Computed values

- t-ZrO2, Co_i: r2SCAN with HSE06 band edges (remark: further charges may be stable) zero-phonon transition energy for hole capture by the q = +1 defect 3.08 eV, lattice relaxation energy for hole capture by the +1 charge state 0.91 eV, ⟨ħω⟩ (h⁺ capture, initial q = +1) 55 meV, lower bound on the HR factor for hole capture at charge +1 16.5, classical activation barrier to radiationless hole capture at a centre of charge +1 1.29 eV, Eem (radiative h⁺ capture, initial charge +1) 2.17 eV
- (10-11) In2 Pd4 Sr1 Y1 surface (space group P-6m2), In-terminated, with Y beneath: DFT-r2SCAN work function φ 3.50 eV
- MgGe(PO4)2 (space group C2/m), (001) surface, ending in half a plane of Ge over O, from the bulk band edges: DFT-HSE06 E_vac − E_VBM 7.15 eV
- (110) Ge1 In2 Se4 surface (space group C2/m), terminated by a half-occupied layer of Ge, with Se beneath: r2SCAN+rVV10 surface energy 0.42 J m-2
- (01-12) Li1 O8 surface (space group R-3m), terminated by 2 O, with 2 O and Li beneath: r2SCAN+rVV10 surface energy 0.40 J m-2
- In2SbAs (space group I-42d), (001) surface, ending in half a plane of In over SbAs: r2SCAN+rVV10 directionally averaged tensile surface stress 0.5 N/m
- (100) Ni1 Si64 surface (space group P-43m), terminated by 8 Si, with 8 Si, 8 Si, 8 Si, 8 Si, 8 Si and NiSi8 beneath, from the bulk band edges: DFT-HSE06 conduction band minimum below the vacuum level 4.78 eV
- Ba1 O3 Ti1 (space group C2221), V_Ba, 8c site (0.01, 0.33, 0.1): r2SCAN with HSE06 band edges (3+/2+) CTL above the VBM 0.97 eV, (3+/2+) CTL below the CBM 2.63 eV, (2+/2-) CTL above the VBM 1.06 eV, (2+/2-) CTL below the CBM 2.54 eV
- HfZrO4 (space group Pc), Ga on Hf's site next to Sc on Hf's site, an ordered alloy: DFT-HSE06 (remark: the host may rearrange around Ga_Hf–Sc_Hf(0)) (0/2-) CTL above the VBM 1.29 eV, (0/2-) CTL below the CBM 4.30 eV
- AgMg2GaS4 (space group I-42m), S vacancy: DD-RSH-CAM (2+/0) CTL above the VBM 1.94 eV, (2+/0) CTL below the CBM 2.17 eV, (0/1-) CTL above the VBM 3.75 eV, (0/1-) CTL below the CBM 0.36 eV
- CaAuBi (space group F-43m), (110) surface, ending in half a plane of CaAuBi over CaAuBi: r2SCAN+rVV10 work function φ 3.86 eV
- Ca1 F6 Mg1 Zn1 (space group P-31c), Mg–Zn antisite pair, charge: 0: DFT-r2SCAN energy required to interchange two atoms on nearby lattice sites 0.00 eV
- ordered AlAs<sub>0.5</sub>P<sub>0.5</sub> (space group No. 115), samarium at the aluminum position: r2SCAN with HSE06 band edges (remark: 4f levels left out) (1+/0) CTL above the VBM 0.04 eV, (1+/0) CTL below the CBM 1.88 eV
- o-HfO2 (space group Pca21), Bi_Hf: DD-RSH-CAM (remark: further charges may be stable) (1+/1-) CTL above the VBM 2.46 eV, (1+/1-) CTL below the CBM 4.72 eV
- Bi6 Hf1 O16 P2 (space group C2), N_O, 2b (0, 0.76, 0.5): r2SCAN with HSE06 band edges (remark: further charges may be stable) number of unpaired electrons per defect of charge +3 2, number of unpaired electrons per defect of charge -1 0.00
- C1 Hf2 N4 (space group P-3m1), V_N, 2d position, fractional coordinates 1/3, 2/3, 0.61: DD-RSH-CAM (remark: further charges may be stable) (3+/2+) CTL above the VBM 1.35 eV, (3+/2+) CTL below the CBM 2.64 eV, (2+/1+) CTL above the VBM 1.78 eV, (2+/1+) CTL below the CBM 2.20 eV, (1+/1-) CTL above the VBM 3.42 eV, (1+/1-) CTL below the CBM 0.56 eV
- wurtzite GaN (space group P63mc), B on Ga's site next to Be on Ga's site: DFT-HSE06 pairing energy (EF at the VBM, positive = bound) 0.42 eV, pairing energy (EF at midgap, positive = bound) -0.06 eV, pairing energy (EF at the CBM, positive = bound) -0.06 eV, pairing energy (neutral defects, positive = bound) 0.47 eV
- Ga2 S2 Te1 (space group Cc), Te_Ga, on the 4a site, fractional coordinates 0, 0.07, 0: r2SCAN+rVV10 with HSE06 band edges number of unpaired electrons per defect of charge +3 0.00, number of unpaired electrons per defect of charge +1 0.00, number of unpaired electrons per defect of charge 0 1, number of unpaired electrons per defect of charge -1 0.00, number of unpaired electrons per defect of charge -2 1, number of unpaired electrons per defect of charge -3 0.00
- B1 Cl1 O7 Tm4 (space group P21/c), H_i: DFT-HSE06 (remark: 4f levels left out) (1+/1-) CTL above the VBM 3.69 eV, (1+/1-) CTL below the CBM 2.84 eV
- wolframite-type MgMoO4 (space group P2/c), Cl on O's site, site 4g at 0.28 0.39 0.06: r2SCAN with HSE06 band edges (remark: further charges may be stable) free-to-bound emission linewidth at room temperature (hole capture in charge state 0) 0.62 eV
- α-Al2O3, Ti_Al–Ga_Al: DFT-HSE06 (1+/0) CTL above the VBM 4.08 eV, (1+/0) CTL below the CBM 4.03 eV, (0/1-) CTL above the VBM 6.25 eV, (0/1-) CTL below the CBM 1.85 eV, (1-/3-) CTL above the VBM 7.80 eV, (1-/3-) CTL below the CBM 0.31 eV
- S3 Se1 Sn2 (space group P-1): r2SCAN+rVV10 minimum tin–sulfur bond distance d_min 2.57 Å, minimum tin–selenium bond distance d_min 2.68 Å
- monoclinic Cu2SiS3 (space group Cc), interstitial Cu: r2SCAN with HSE06 band edges (1+/1-) CTL above the VBM 1.76 eV, (1+/1-) CTL below the CBM 0.69 eV
- Al1 As1, H_i–Be_Al: DFT-r2SCAN (remark: Be_Al–H_i(-2) is lower with its parts further apart) pairing energy (Be_Al′ + H_i′ ⇌ (Be_Al-H_i)′′, positive = bound) -0.38 eV
- (010) Mg2 Pt1 Sr1 surface (space group Cmcm), Sr-terminated, with 2 Mg beneath: DFT-r2SCAN work function φ 2.44 eV
- (100) P1 Ru1 S1 surface (space group P21/c), S-terminated, with Ru beneath, from the bulk band edges: DFT-r2SCAN E_vac − E_VBM 5.43 eV
- Cu2CdSnTe2S2 (space group Fmm2), Mg on Cu's site, in the growth that favours it most: r2SCAN+rVV10 with HSE06 band edges formation energy with the Fermi level at midgap 0.88 eV
- (101) Pr1 Sb1 Te1 surface (space group P4/nmm), Te-terminated, with Sb beneath: r2SCAN+rVV10 directionally averaged tensile surface stress 1.3 N/m
- serrabrancaite (MnPO4·H2O), (001) slab, terminated by a half-occupied layer of Mn, with O beneath, from the bulk band edges: r2SCAN+U conduction band minimum below the vacuum level 5.31 eV
- Ca2Fe7O11 (space group C2/m), (11-1) surface, ending in FeO over Fe3O3 and, on the other side, ending in CaFeO2 over O: DFT-r2SCAN average surface energy 1.22 J m-2, mean tensile surface stress averaged over in-plane directions 0.8 N/m
- Lu3 O6 Sc1 (space group R-3), Lu_i: r2SCAN with HSE06 band edges number of unpaired electrons per defect of charge +3 0.00, number of unpaired electrons per defect of charge +2 1, number of unpaired electrons per defect of charge +1 0.00, number of unpaired electrons per defect of charge 0 1, number of unpaired electrons per defect of charge -1 2
- CuAlTe2 (space group I-42d), F on Te's site: r2SCAN+rVV10 with HSE06 band edges number of unpaired electrons per defect of charge +1 0.00, number of unpaired electrons per defect of charge -1 0.00, number of unpaired electrons per defect of charge -2 1, number of unpaired electrons per defect of charge -3 0.00